Simulation summary

At the DFT (r2SCAN) level, Sc₂MnNbO₇ [No. 8] (remark: doubtful) shows a directionally averaged hole effective mass (harmonic mean) of 4.266 m₀.
At the DFT-PBEsol level, BaCa₂LaNi [No. 123] shows a lowest ω_opt(Γ) (< 0 if imaginary) of 42.28 cm^-1.
According to CHGNet 0.3.0 (machine-learned potential), Zr₃MnO [No. 221] (uniaxially strained by -3% along [110]) has a lowest ω_opt(Γ) (< 0 if imaginary) of 72.07 cm^-1.
According to MACE-MPA-0 (machine-learned potential), ordered Ga₀.₇₅Al₀.₂₅P₀.₅Sb₀.₅ [No. 156] has a lowest ω_opt(Γ) (< 0 if imaginary) of 38.20 cm^-1.